monoclinic hafnia, substitutional fluorine impurity at the oxygen site complexed with a substitutional yttrium impurity at the hafnium site, charge -1, spin 1/2, on the O site with 3 Hf at a mean 2.08 Å, about C1 symmetry, nucleus: Hf with 7 O at 2.04 to 2.24 Å, 3.53 Å from the atom with the most spin; hybrid DFT (HSE06); net spin on the atom (in its Voronoi cell): 0.010 electrons; net d spin on the atom (in its PAW sphere): 0.010 electrons
4H-silicon carbide, substitutional beryllium impurity at the silicon site complexed with a substitutional nitrogen impurity at the carbon site, 4H polytype, charge 0, spin 1/2, on the hexagonal site of C and the hexagonal site of Si, about Cs symmetry, nucleus: C with 4 Si at 1.88 to 1.89 Å, 2.98 Å from the atom with the most spin; r²SCAN on HSE06 geometries; net spin on the atom (in its Voronoi cell): 0.039 electrons